DFT results

amorphous InGaZnO_x (In/Ga/Zn molar ratio 2/1/3), O atom (bonded to 1 In and 3 Zn; 2.60 Å from the defect) at interstitial H (charge -1; as H on metal; nearest metals Zn at 1.7 Å, In at 1.8 Å, Zn at 2.7 Å, Zn at 2.8 Å and Zn at 3.0 Å) | r2SCAN meta-GGA (remark: not checked against measurements; a learned potential made the glass; usually not the lowest form at this charge; includes a lasting rearrangement of the glass; without the cell's charged background, about 0.2 eV higher per unit of positive charge; with the core hole its sign may differ) | initial-state O 1s binding energy relative to the average for oxygen in the defect-free film -0.31 eV | initial-state ΔBE(O 1s) vs. the same atom without the defect -0.21 eV
amorphous In-Zn oxide (In:Zn = 1:2), O atom (neighbours Zn at 2.05 Å (which has 4 O), Zn at 2.07 Å (4 O), Zn at 2.07 Å (5 O), In at 2.16 Å (5 O)), defect-free, quenched sample 6 | r2SCAN meta-GGA (remark: not checked against measurements; a learned potential made the glass) | initial-state O 1s binding energy relative to the average for oxygen in the defect-free film -0.19 eV
amorphous InGaZnO_x (In/Ga/Zn molar ratio 5/1/6), O atom (bonded to 2 In and 2 Zn; 3.04 Å from the defect) at an O vacancy holding two H (charge +2; as one H on metal and a hydroxyl; the missing O was bonded to 4 Zn; nearest metals Zn at 1.9 Å, Zn at 1.9 Å, Zn at 2.0 Å, Zn at 2.0 Å and Ga at 3.6 Å) | r2SCAN meta-GGA (remark: not checked against measurements; a learned potential made the glass; without the cell's charged background, about 0.2 eV higher per unit of positive charge; with the core hole its sign may differ) | initial-state O 1s binding energy relative to the average for oxygen in the defect-free film 0.27 eV | initial-state ΔBE(O 1s) vs. the same atom without the defect 0.13 eV
amorphous In-Ga-O with In:Ga = 1:2, O atom (bonded to 3 Ga; 3.67 Å from the defect) at an O vacancy holding one H (charge +1; as H on metal; the missing O was bonded to 1 In and 3 Ga; nearest metals Ga at 1.9 Å, Ga at 1.9 Å, Ga at 2.2 Å, In at 2.3 Å and Ga at 3.4 Å) | r2SCAN meta-GGA (remark: not checked against measurements; a learned potential made the glass; without the cell's charged background, about 0.2 eV higher per unit of positive charge; with the core hole its sign may differ) | initial-state O 1s binding energy relative to the average for oxygen in the defect-free film 0.06 eV | initial-state ΔBE(O 1s) vs. the same atom without the defect -0.08 eV
amorphous In-Ga-Zn oxide (In:Ga:Zn = 4:1:1), O atom (bonded to 1 In and 2 Zn; 3.09 Å from the defect) at interstitial H (charge +1; as a hydroxyl; nearest metals In at 2.5 Å, In at 2.5 Å, In at 2.8 Å, In at 3.0 Å and In at 3.3 Å) | r2SCAN meta-GGA (remark: not checked against measurements; a learned potential made the glass; without the cell's charged background, about 0.2 eV higher per unit of positive charge; with the core hole its sign may differ) | initial-state O 1s binding energy relative to the average for oxygen in the defect-free film -0.58 eV | initial-state ΔBE(O 1s) vs. the same atom without the defect 0.06 eV
amorphous InGaZnO_x (In/Ga/Zn molar ratio 1/4/1), O atom (bonded to 1 In and 2 Ga; 3.31 Å from the defect) at an O vacancy holding one H (charge +1; as H on metal; the missing O was bonded to 1 In, 1 Ga and 2 Zn; nearest metals Zn at 1.9 Å, Zn at 1.9 Å, In at 2.2 Å, Ga at 2.5 Å and Ga at 3.6 Å) | r2SCAN meta-GGA (remark: not checked against measurements; a learned potential made the glass; without the cell's charged background, about 0.2 eV higher per unit of positive charge; with the core hole its sign may differ) | initial-state O 1s binding energy relative to the average for oxygen in the defect-free film 0.40 eV | initial-state ΔBE(O 1s) vs. the same atom without the defect 0.28 eV
amorphous In-Zn oxide (In:Zn = 5:1), O atom (bonded to 2 In and 1 Zn; 3.86 Å from the defect) at interstitial H (charge -1; as a hydroxyl; nearest metals In at 2.4 Å, In at 2.7 Å, In at 2.8 Å, In at 2.8 Å and Zn at 3.2 Å) | r2SCAN meta-GGA (remark: not checked against measurements; a learned potential made the glass; it may ionize in a larger cell; metals trap two of the electrons, and in HSE06 such forms are almost never as stable as charge +1; includes a lasting rearrangement of the glass; without the cell's charged background, about 0.2 eV higher per unit of positive charge; with the core hole its sign may differ) | initial-state O 1s binding energy relative to the average for oxygen in the defect-free film 0.14 eV | initial-state ΔBE(O 1s) vs. the same atom without the defect 0.26 eV
amorphous In-Ga oxide (In:Ga = 1:1), O atom (bonded to 2 In and 1 Ga; to 3 In and 1 Ga without the defect; 2.89 Å from the defect) at an O vacancy holding one H (charge -1; as H on metal; the missing O was bonded to 1 In and 2 Ga; nearest metals Ga at 1.7 Å, In at 2.0 Å, Ga at 3.0 Å, Ga at 3.5 Å and Ga at 3.5 Å) | r2SCAN meta-GGA (remark: not checked against measurements; a learned potential made the glass; it may ionize in a larger cell; metals trap two of the electrons, and in HSE06 such forms are almost never as stable as charge +1; includes a lasting rearrangement of the glass; without the cell's charged background, about 0.2 eV higher per unit of positive charge; with the core hole its sign may differ) | initial-state O 1s binding energy relative to the average for oxygen in the defect-free film 0.77 eV | initial-state ΔBE(O 1s) vs. the same atom without the defect -0.05 eV
amorphous InGaZnO_x (In/Ga/Zn molar ratio 1/3/2), O atom (bonded to 1 Ga and 2 Zn; 2.31 Å from the defect) at an O vacancy with one H 2.6 Å away (charge -1; as H on metal; the missing O was bonded to 1 Ga and 3 Zn; the metals nearest to the vacant site are Ga at 1.5 Å, Zn at 1.7 Å, Zn at 1.8 Å, Zn at 3.0 Å and Ga at 3.3 Å) | r2SCAN meta-GGA (remark: not checked against measurements; a learned potential made the glass; metals trap two of the electrons, and in HSE06 such forms are almost never as stable as charge +1; without the cell's charged background, about 0.2 eV higher per unit of positive charge; with the core hole its sign may differ) | initial-state O 1s binding energy relative to the average for oxygen in the defect-free film -0.65 eV | initial-state ΔBE(O 1s) vs. the same atom without the defect -0.46 eV
amorphous InGaZnO_x (In/Ga/Zn molar ratio 3/2/1), O atom (bonded to 3 In and 1 Ga; to 2 In and 1 Ga without the defect; 3.97 Å from the defect) at an O vacancy (charge +2; the missing O was bonded to 1 In and 2 Ga; nearest metals In at 1.9 Å, Ga at 2.2 Å, Ga at 2.7 Å, Ga at 3.4 Å and Ga at 3.5 Å) | r2SCAN meta-GGA (remark: not checked against measurements; a learned potential made the glass; includes a lasting rearrangement of the glass; without the cell's charged background, about 0.2 eV higher per unit of positive charge; with the core hole its sign may differ) | initial-state O 1s binding energy relative to the average for oxygen in the defect-free film -0.36 eV | initial-state ΔBE(O 1s) vs. the same atom without the defect 0.11 eV
amorphous Ga-Zn oxide (Ga:Zn = 1:1), O atom (of a hydroxyl; neighbours Ga at 1.98 Å (which has 5 O), Zn at 1.98 Å (4 O), Zn at 2.00 Å (4 O); H at 1.019 Å; 1.02 Å from the defect) at interstitial H (charge +1; as a hydroxyl; nearest metals Zn at 2.3 Å, Ga at 2.3 Å, Zn at 2.4 Å, Ga at 2.6 Å and Ga at 2.6 Å) | r2SCAN meta-GGA (remark: not checked against measurements; a learned potential made the glass; without the cell's charged background, about 0.2 eV higher per unit of positive charge; with the core hole its sign may differ) | initial-state O 1s binding energy relative to the average for oxygen in the defect-free film 0.51 eV | initial-state ΔBE(O 1s) vs. the same atom without the defect 0.87 eV
amorphous InGaZnO_x (In/Ga/Zn molar ratio 2/3/1), O atom (bonded to 1 In, 1 Ga and 1 Zn; 2.84 Å from the defect) at interstitial H (charge -1; as H on metal; nearest metals In at 1.7 Å, Zn at 2.7 Å, Zn at 2.9 Å, Ga at 3.3 Å and Ga at 3.8 Å) | r2SCAN meta-GGA (remark: not checked against measurements; a learned potential made the glass; usually not the lowest form at this charge; includes a lasting rearrangement of the glass; without the cell's charged background, about 0.2 eV higher per unit of positive charge; with the core hole its sign may differ) | initial-state O 1s binding energy relative to the average for oxygen in the defect-free film -0.69 eV | initial-state ΔBE(O 1s) vs. the same atom without the defect -0.38 eV
amorphous In-Ga-Zn oxide (In:Ga:Zn = 5:1:3), O atom (neighbours Ga at 1.87 Å (which has 4 O), Zn at 1.96 Å (4 O), Zn at 2.04 Å (5 O), Zn at 2.08 Å (4 O)), defect-free, quenched sample 5 | r2SCAN meta-GGA (remark: not checked against measurements; a learned potential made the glass) | initial-state O 1s binding energy relative to the average for oxygen in the defect-free film 0.63 eV
amorphous InGaZnO_x (In/Ga/Zn molar ratio 1/2/1), O atom (bonded to 2 Ga and 1 Zn; 2.91 Å from the defect) at interstitial H (charge -1; as H on metal; nearest metals Ga at 1.6 Å, Zn at 2.2 Å, Zn at 2.6 Å, Ga at 3.1 Å and Ga at 3.2 Å) | r2SCAN meta-GGA (remark: not checked against measurements; a learned potential made the glass; usually not the lowest form at this charge; includes a lasting rearrangement of the glass; without the cell's charged background, about 0.2 eV higher per unit of positive charge; with the core hole its sign may differ) | initial-state O 1s binding energy relative to the average for oxygen in the defect-free film -0.42 eV | initial-state ΔBE(O 1s) vs. the same atom without the defect -0.05 eV
amorphous InGaZnO_x (In/Ga/Zn molar ratio 2/1/1), O atom (bonded to 1 In and 2 Ga; 3.16 Å from the defect) at an O vacancy holding one H (charge -1; as H on metal; the missing O was bonded to 3 In and 1 Zn; nearest metals Zn at 1.7 Å, In at 1.9 Å, In at 2.0 Å, In at 2.4 Å and Ga at 3.7 Å) | r2SCAN meta-GGA (remark: not checked against measurements; a learned potential made the glass; it may ionize in a larger cell; metals trap two of the electrons, and in HSE06 such forms are almost never as stable as charge +1; without the cell's charged background, about 0.2 eV higher per unit of positive charge; with the core hole its sign may differ) | initial-state O 1s binding energy relative to the average for oxygen in the defect-free film -0.32 eV | initial-state ΔBE(O 1s) vs. the same atom without the defect -0.21 eV
amorphous InGaZnO_x (In/Ga/Zn molar ratio 3/1/2), O vacancy holding two H (charge 0) | r2SCAN meta-GGA (remark: not checked against measurements; a learned potential made the glass; with the core hole its sign may differ; some sites include a lasting rearrangement of the glass) | initial-state O 1s binding energy shift (averaged over O atoms within 4 Å of the defect, relative to the same atoms in the defect-free structure, mean of 8 sites) 0.00 eV | initial-state chemical shift of the O 1s binding energy (average for neighbouring O atoms up to 4 Å from the defect, relative to their own defect-free values, lower end of the range over 8 sites) -0.30 eV | O 1s core-level shift ΔEB in the initial-state approximation, averaged over all O within 4 Å of the defect and referenced to those atoms without the defect (highest value among 8 sites) 0.16 eV | 1σ of the initial-state O 1s ΔBE across 8 sites (mean over O within 4 Å of the defect, vs. the same atoms without the defect) 0.14 eV
amorphous In-Ga oxide (In:Ga = 3:1), O atom (bonded to 2 In and 1 Ga; 3.51 Å from the defect) at an O vacancy with one H 3.7 Å away (charge -1; as H on metal; the missing O was bonded to 2 In and 1 Ga; the metals nearest to the vacant site are In at 2.0 Å, In at 2.0 Å, In at 3.4 Å, In at 3.4 Å and In at 3.5 Å) | r2SCAN meta-GGA (remark: not checked against measurements; a learned potential made the glass; metals trap two of the electrons, and in HSE06 such forms are almost never as stable as charge +1; without the cell's charged background, about 0.2 eV higher per unit of positive charge; with the core hole its sign may differ) | initial-state O 1s binding energy relative to the average for oxygen in the defect-free film -0.09 eV | initial-state ΔBE(O 1s) vs. the same atom without the defect -0.03 eV
amorphous InGaZnO4 (cooled at 3 K/ps), O atom (bonded to 1 In, 1 Ga and 1 Zn; 2.98 Å from the defect) at an O vacancy (charge 0; the missing O was bonded to 2 In and 1 Ga; nearest metals In at 1.4 Å, In at 2.3 Å, Ga at 2.4 Å, In at 3.1 Å and Zn at 3.2 Å) | r2SCAN meta-GGA (remark: not checked against measurements; a learned potential made the glass; with the core hole its sign may differ) | initial-state O 1s binding energy relative to the average for oxygen in the defect-free film -0.02 eV | initial-state ΔBE(O 1s) vs. the same atom without the defect -0.29 eV
amorphous InGaZnO_x (In/Ga/Zn molar ratio 3/1/1), O atom (bonded to 1 In and 2 Zn; to 2 In and 2 Zn without the defect; 3.85 Å from the defect) at interstitial H (charge -1; as a hydroxyl; nearest metals Ga at 2.4 Å, Zn at 2.5 Å, In at 2.6 Å, In at 2.8 Å and In at 2.9 Å) | r2SCAN meta-GGA (remark: not checked against measurements; a learned potential made the glass; it may ionize in a larger cell; metals trap two of the electrons, and in HSE06 such forms are almost never as stable as charge +1; includes a lasting rearrangement of the glass; without the cell's charged background, about 0.2 eV higher per unit of positive charge; with the core hole its sign may differ) | initial-state O 1s binding energy relative to the average for oxygen in the defect-free film -0.27 eV | initial-state ΔBE(O 1s) vs. the same atom without the defect 0.01 eV
amorphous In-Zn-O with In:Zn = 1:5, O atom (bonded to 4 Zn; 3.35 Å from the defect) at an O vacancy (charge +2; the missing O was bonded to 1 In and 3 Zn; nearest metals Zn at 2.4 Å, Zn at 2.5 Å, Zn at 2.7 Å, Zn at 3.1 Å and In at 3.1 Å) | r2SCAN meta-GGA (remark: not checked against measurements; a learned potential made the glass; includes a lasting rearrangement of the glass; without the cell's charged background, about 0.2 eV higher per unit of positive charge; with the core hole its sign may differ) | initial-state O 1s binding energy relative to the average for oxygen in the defect-free film 0.12 eV | initial-state ΔBE(O 1s) vs. the same atom without the defect 0.29 eV
amorphous Ga2O3, O atom (bonded to 3 Ga; 2.60 Å from the defect) at an O vacancy with one H 2.1 Å away (charge -1; as H on metal; the missing O was bonded to 3 Ga; the metals nearest to the vacant site are Ga at 1.4 Å, Ga at 1.6 Å, Ga at 2.2 Å, Ga at 3.2 Å and Ga at 3.6 Å) | r2SCAN meta-GGA (remark: not checked against measurements; a learned potential made the glass; metals trap two of the electrons; without the cell's charged background, about 0.2 eV higher per unit of positive charge; with the core hole its sign may differ) | initial-state O 1s binding energy relative to the average for oxygen in the defect-free film 0.34 eV | initial-state ΔBE(O 1s) vs. the same atom without the defect -0.12 eV
amorphous Ga-Zn oxide (Ga:Zn = 1:5), O atom (bonded to 1 Ga and 3 Zn; 3.22 Å from the defect) at interstitial H (charge -1; as a hydroxyl; nearest metals Zn at 2.3 Å, Zn at 2.5 Å, Zn at 2.8 Å, Zn at 3.0 Å and Zn at 3.4 Å) | r2SCAN meta-GGA (remark: not checked against measurements; a learned potential made the glass; metals trap two of the electrons, and in HSE06 such forms are almost never as stable as charge +1; includes a lasting rearrangement of the glass; without the cell's charged background, about 0.2 eV higher per unit of positive charge; with the core hole its sign may differ) | initial-state O 1s binding energy relative to the average for oxygen in the defect-free film 0.20 eV | initial-state ΔBE(O 1s) vs. the same atom without the defect -0.02 eV
amorphous In-Ga-O with In:Ga = 2:1, O atom (bonded to 3 In and 1 Ga; 3.19 Å from the defect) at an O vacancy (charge 0; the missing O was bonded to 2 In and 1 Ga; nearest metals In at 1.7 Å, Ga at 1.9 Å, In at 2.4 Å, In at 3.4 Å and In at 3.4 Å) | r2SCAN meta-GGA (remark: not checked against measurements; a learned potential made the glass; it may ionize in a larger cell; with the core hole its sign may differ) | initial-state O 1s binding energy relative to the average for oxygen in the defect-free film 0.31 eV | initial-state ΔBE(O 1s) vs. the same atom without the defect 0.17 eV
amorphous In-Ga-O with In:Ga = 1:5, O atom (bonded to 3 Ga; 2.85 Å from the defect) at interstitial H (charge +1; as a hydroxyl; nearest metals Ga at 2.3 Å, Ga at 2.5 Å, Ga at 2.6 Å, Ga at 3.0 Å and Ga at 3.2 Å) | r2SCAN meta-GGA (remark: not checked against measurements; a learned potential made the glass; without the cell's charged background, about 0.2 eV higher per unit of positive charge; with the core hole its sign may differ) | initial-state O 1s binding energy relative to the average for oxygen in the defect-free film -0.44 eV | initial-state ΔBE(O 1s) vs. the same atom without the defect 0.18 eV
amorphous In-Zn-O with In:Zn = 1:1, O atom (bonded to 3 In; 2.91 Å from the defect) at interstitial H (charge +1; as a hydroxyl; nearest metals In at 2.6 Å, Zn at 2.6 Å, In at 2.6 Å, In at 2.7 Å and In at 3.2 Å) | r2SCAN meta-GGA (remark: not checked against measurements; a learned potential made the glass; without the cell's charged background, about 0.2 eV higher per unit of positive charge; with the core hole its sign may differ) | initial-state O 1s binding energy relative to the average for oxygen in the defect-free film -0.21 eV | initial-state ΔBE(O 1s) vs. the same atom without the defect -0.22 eV
amorphous InGaZnO_x (In/Ga/Zn molar ratio 2/2/1), interstitial H (charge +1) | r2SCAN meta-GGA (remark: not checked against measurements; a learned potential made the glass; without the cell's charged background, about 0.2 eV higher per unit of positive charge; with the core hole its sign may differ; some sites include a lasting rearrangement of the glass) | initial-state ΔEB(O 1s) (mean for non-hydroxyl O within 4 Å of the defect, referenced to the same atoms in the defect-free cell, averaged over 33 sites) 0.09 eV | defect-induced change in the average initial-state 1s binding energy of the same non-hydroxyl oxygen atoms within 4 Å of the defect (minimum across 33 sites) -0.10 eV | initial-state O 1s binding energy shift (averaged over non-hydroxyl O within 4 Å of the defect, relative to the same atoms in the defect-free structure, maximum of 33 sites) 0.24 eV
amorphous Ga-Zn-O with Ga:Zn = 1:2, O atom (bonded to 1 Ga and 2 Zn; 2.67 Å from the defect) at an O vacancy (charge +2; the missing O was bonded to 1 Ga and 2 Zn; nearest metals Zn at 2.3 Å, Zn at 2.6 Å, Ga at 2.9 Å, Zn at 3.1 Å and Zn at 3.1 Å) | r2SCAN meta-GGA (remark: not checked against measurements; a learned potential made the glass; without the cell's charged background, about 0.2 eV higher per unit of positive charge; with the core hole its sign may differ) | initial-state O 1s binding energy relative to the average for oxygen in the defect-free film -0.48 eV | initial-state ΔBE(O 1s) vs. the same atom without the defect 0.19 eV
amorphous In-Zn oxide (In:Zn = 1:3), O atom (bonded to 1 In and 3 Zn; 3.13 Å from the defect) at interstitial H (charge +1; as a hydroxyl; nearest metals Zn at 2.4 Å, Zn at 2.4 Å, Zn at 2.5 Å, Zn at 2.5 Å and In at 3.0 Å) | r2SCAN meta-GGA (remark: not checked against measurements; a learned potential made the glass; includes a lasting rearrangement of the glass; without the cell's charged background, about 0.2 eV higher per unit of positive charge; with the core hole its sign may differ) | initial-state O 1s binding energy relative to the average for oxygen in the defect-free film -0.24 eV | initial-state ΔBE(O 1s) vs. the same atom without the defect 0.07 eV
amorphous Ga-Zn oxide (Ga:Zn = 5:1), O atom (bonded to 2 Ga and 1 Zn; 3.93 Å from the defect) at an O vacancy holding one H (charge +1; as H on metal; the missing O was bonded to 3 Ga; nearest metals Ga at 1.9 Å, Ga at 2.0 Å, Ga at 2.1 Å, Ga at 3.0 Å and Ga at 3.5 Å) | r2SCAN meta-GGA (remark: not checked against measurements; a learned potential made the glass; without the cell's charged background, about 0.2 eV higher per unit of positive charge; with the core hole its sign may differ) | initial-state O 1s binding energy relative to the average for oxygen in the defect-free film 0.32 eV | initial-state ΔBE(O 1s) vs. the same atom without the defect 0.07 eV
amorphous In-Zn-O with In:Zn = 2:1, O atom (bonded to 3 In and 1 Zn; 3.95 Å from the defect) at interstitial H (charge +1; as a hydroxyl; nearest metals Zn at 2.3 Å, In at 2.6 Å, In at 2.7 Å, In at 2.7 Å and In at 2.8 Å) | r2SCAN meta-GGA (remark: not checked against measurements; a learned potential made the glass; the structure isn't a minimum in HSE06; without the cell's charged background, about 0.2 eV higher per unit of positive charge; with the core hole its sign may differ) | initial-state O 1s binding energy relative to the average for oxygen in the defect-free film 0.38 eV | initial-state ΔBE(O 1s) vs. the same atom without the defect 0.14 eV
amorphous InGaZnO_x (In/Ga/Zn molar ratio 1/3/6), O atom (bonded to 4 Zn; 3.19 Å from the defect) at an O vacancy holding one H (charge +1; as H on metal; the missing O was bonded to 1 Ga and 3 Zn; nearest metals Zn at 1.7 Å, Zn at 2.1 Å, Ga at 2.7 Å, Zn at 2.7 Å and Ga at 3.5 Å) | r2SCAN meta-GGA (remark: not checked against measurements; a learned potential made the glass; without the cell's charged background, about 0.2 eV higher per unit of positive charge; with the core hole its sign may differ) | initial-state O 1s binding energy relative to the average for oxygen in the defect-free film 0.56 eV | initial-state ΔBE(O 1s) vs. the same atom without the defect 0.10 eV
amorphous InGaZnO_x (In/Ga/Zn molar ratio 10/1/1), O atom (bonded to 4 In; 2.86 Å from the defect) at an O vacancy holding one H (charge -1; as H on metal; the missing O was bonded to 4 In; nearest metals In at 2.0 Å, In at 2.4 Å, Zn at 2.6 Å, In at 2.8 Å and In at 2.8 Å) | r2SCAN meta-GGA (remark: not checked against measurements; a learned potential made the glass; it may ionize in a larger cell; metals trap two of the electrons, and in HSE06 such forms are almost never as stable as charge +1; includes a lasting rearrangement of the glass; without the cell's charged background, about 0.2 eV higher per unit of positive charge; with the core hole its sign may differ) | initial-state O 1s binding energy relative to the average for oxygen in the defect-free film -0.09 eV | initial-state ΔBE(O 1s) vs. the same atom without the defect -0.22 eV